Simulation summary

formula	case	theory	remark	result
amorphous In-Ga-Zn oxide (In:Ga:Zn = 3:1:1)	Ga atom (with a share of the trapped electrons; neighbours O at 1.87, 1.94 and 2.11 Å; nearest metal Zn at 2.33 Å; 1.09 Å from the defect) at an O vacancy holding one H (charge -1; as H on metal; the missing O was bonded to 2 In and 1 Zn; nearest metals Ga at 1.1 Å, Zn at 1.8 Å, Zn at 2.0 Å, In at 3.3 Å and Zn at 3.4 Å)	HSE06 on r2SCAN geometries	such values missed their lab check; a learned potential made the glass; it may ionize in a larger cell; metals trap two of the electrons, and in HSE06 such forms are almost never as stable as charge +1; the sign means little, as η is near 1	⁷¹Ga NMR quadrupolar coupling parameter C_Q 36.6 MHz; EFG asymmetry parameter η 0.97
GaAs	K at an interstitial site	DD-RSH-CAM	-	nearest-neighbour distance dNN of K (neighbour: Ga), charge +1 2.69 Å
F-terminated amorphous Al2O3 (7.2 F nm⁻²)	reaction F* + SiMe3(NMe2) → NMe2* + SiMe3F (SiMe3(NMe2) = (dimethylamino)trimethylsilane), 1.11 nm² cell, gas at 10 Pa	transition-state theory on ωB97M-V//r2SCAN+rVV10	r2SCAN+rVV10 missed its lab check on sticking probabilities; one patch of a glass that a learned potential made; other bonds change too; the slab has a lower form	Arrhenius activation energy for reaction from the adsorbed state (250 °C) 1.92 eV; log k (base 10, k in s⁻¹) for the surface reaction from the adsorbed state at 250 °C -5.2; base-10 logarithm of the reverse rate coefficient in s⁻¹ at 250 °C 7.2; decadic logarithm of the reaction probability per incident molecule at 250 °C -7.4
Ir self-adatom on Ir(111) with 25 at.% Mn in the outermost layer	-	PBEsol	the same calculation in r2SCAN+rVV10 missed its lab check on metal adatoms; the added element's arrangement is assumed	E_ads (vs. isolated atom, negative = bound) -6.503 eV
transition state for the insertion reaction MoF6 + SiCl2 → Mo(SiCl2F)F5 in the gas phase	singlet path	ωB97X-D3(BJ)	-	unsigned imaginary frequency νi 113 1/cm; Σq_Hirshfeld (atoms of reactant 1) 0.01 e
reaction Mo(CH2CHCH2)Cp(CO)2* → Mo(CH2CHCH2)(CO)2* + (Cp)* on Mo(110) precovered with 1.7 CH2CHCH2 per nm²	1.75 nm² cell	harmonic transition-state theory on optB88-vdW//rev-vdW-DF2	the same calculation in rev-vdW-DF2 missed its lab check on clean surfaces' barriers; an adsorbed state may be short-lived; a lower path may have been missed; only an estimate, as no saddle converged; may be too fast, as any rise to the separated fragments isn't counted; DFT didn't follow the whole path	log10 of the rate constant of the forward reaction in s⁻¹ at 200 °C -14.7; log10 of the rate constant of the forward reaction in s⁻¹ at 300 °C -9.6; log10 of the rate constant of the forward reaction in s⁻¹ at 400 °C -6.0
ionizing collision of an electron with a free IF5 molecule producing IF4 + F⁺ + 2e	-	B2GP-PLYP-D3(BJ)//ωB97X-D3(BJ)	not checked against measurements	minimum energy thermochemically required for the reaction at 0 K 21.04 eV
wurtzite ZnO with Sr on 8.33% of the cation sites	stress-free, one quasi-random Zn44Sr4O48 cell, single domain	r2SCAN+rVV10	not checked against measurements	piezoelectric stress constant e33 1.37 C m⁻²; piezoelectric stress constant e31 -0.65 C m⁻²; piezoelectric stress constant e15 -0.51 C m⁻²; effective thin-film piezoelectric coefficient e31,f -1.44 C m⁻²
free pair of neutral arsenic and cesium atoms	lowest electronic state found, spin-unrestricted	scalar-relativistic r2SCAN	-	expectation value of S² at a separation of 2.2 Å 0.00; expectation value of S² at a separation of 2.4 Å 0.00; expectation value of S² at a separation of 2.6 Å 2.01; expectation value of S² at a separation of 2.8 Å 2.01
gas-phase reaction NiCl → Ni + Cl	-	PBE0-D3(BJ)	-	d_reactant(Ni-Cl), leaving ligand 2.056 Å; total bond order to the leaving ligand (Wiberg-Mayer analysis) 0.73; relaxed force constant (1/compliance constant) of the scissile bond 236 N/m; Bader charge of the leaving ligand in the reactant -0.56 e; vertical electronic dissociation energy (unrelaxed fragments) 368 kJ mol⁻¹
SiO2 (amorphous, dried, strained and exposed Si, free OH: 1.4/nm²)	P atom (bonded to 3 O and C) of intact adsorbed BuPO3H2, coverage 0.69 per nm²	HSE06 ΔSCF on r2SCAN+rVV10 geometries	not checked against measurements; one small patch, and a learned potential made the glass; the surface is metastable, as it has a lower form; at best metastable, as a reacted form is lower	core-level P 2p3/2 binding-energy shift (relative to P bonded to 3 O and C in gaseous BuPO3H2) 1.38 eV
a-HfO2/a-InGa3Zn2O8 stack	model's 22 Hf atoms bonded to six O in the amorphous HfO2 in a stack	PBEsol on HSE06 geometries	atoms' shifts narrowly missed their lab check; one small model of the interface; the frozen core made Hf's shifts 21% too large in test molecules	mean initial-state Hf 4f binding energy shift relative to the average in the amorphous HfO2 interior -0.01 eV; min. initial-state Hf 4f CLS (vs. a-HfO2 interior average) -0.41 eV; maximum initial-state Hf 4f core-level shift relative to the mean line inside the amorphous HfO2 0.61 eV
W_Al at the Σ5(310)[001] STGB in RuAl (CsCl structure)	1.18 solute atoms per nm²	PBEsol + Landauer transport	the same calculation in r2SCAN missed its lab check on pure metals' clean boundaries; the solute hardly binds there; the solute's site lies off the boundary plane; may not be converged	solute contribution to the specific grain boundary resistance 0.040 fΩ m²; specific resistance 2.29 fΩ m²; mean electron reflection probability 75.0 %; Landauer–Büttiker conductance per unit area 0.3277 ×10¹⁵ S/m²
4H-SiC	Au dopant on a Si site, in its lowest form at each charge	DD-r2SCAN	not checked against measurements	defect relaxation volume in charge state +1 at EF = E_VBM 8.2 Å³; ΔV_rel (q = +1, EF = EC) 8.7 Å³; dΔE_f/dε for (001) in-plane biaxial strain (positive in tension), q = +1, εF = 0 at the VBM -218 meV/%; strain sensitivity of the defect formation energy under [100] uniaxial tensile stress, signed minimum over orientations (q = +1, Fermi level at VBM) -132 meV/%; maximum strain derivative of the defect formation energy over orientations, uniaxial tension along [100], charge state +1, Fermi level at the VBM -64 meV/%
baddeleyite (ZrO2)	Ru dopant on a Zr site, charge -2, atom: Zr with 7 O at 1.97 to 2.29 Å, 3.9 Å from the defect	r²SCAN	-	net Bader charge on Zr in the ground state 2.61 e; Bader charge difference Δq of Zr (defective minus pristine crystal) -0.05 e
Ti-site-substituted SrTiO3 in the perovskite structure (1 Zr per 4 f.u.)	(001) film at -1% biaxial strain, space group P1, pseudocubic axes a ≤ b	PBEsol on r2SCAN+rVV10 geometries	this method missed its lab check; for one orientation of the dopants	a-axis high-frequency permittivity ε∞ 5.74; relative permittivity at optical frequencies for E ∥ b 5.74; high-frequency relative permittivity parallel to the c axis 5.50